Calculated properties

Within r²SCAN, Sc3In (Pm-3m) is found to have an imaginary dielectric function ε2 (interband only) at 3 eV of 8.3 and an imaginary dielectric function ε2 (interband only) at 5 eV of 6.3.
Within r²SCAN shifted to the HSE06 gap + SOC, Cs2TlCa2F7 (I4/mmm) is found to have a refractive index extrapolated to infinite wavelength of 1.58, a high-frequency relative permittivity of 2.51, a refractive index n (λ = 589 nm) of 1.60, an optical anisotropy Δn in the long-wavelength limit of 0.001, a birefringence at 589 nm of 0.000 and an Abbe no. of 49.
La5P4S (I4/mmm) was studied in r²SCAN+rVV10, where its PDOS(EF) of lanthanum 5d orbitals per eV per atom of La equals 0.31, its PDOS(EF) of lanthanum 4f orbitals per eV per atom of La equals 0.040, its PDOS(EF) of phosphorus 3p orbitals per eV per atom of P equals 0.054 and its PDOS(EF) of sulfur 3p orbitals per eV per atom of S equals 0.031.
CrCl3·6H2O (R-3c) was studied in r²SCAN+U+rVV10, where its effective DOS Nv (T = 300 K) equals 6e+20 cm^-3, its valence-band separation Ev1 − Ev2 within the VBM spin channel equals 0.00 eV and its absolute VBM↑–VBM↓ separation equals 0.00 eV.